Computed values

* HfNbMn2 [Fm-3m]: LDA (remark: doubtful: it includes the strain energy of another functional's geometry) energy of formation -0.2 eV/atom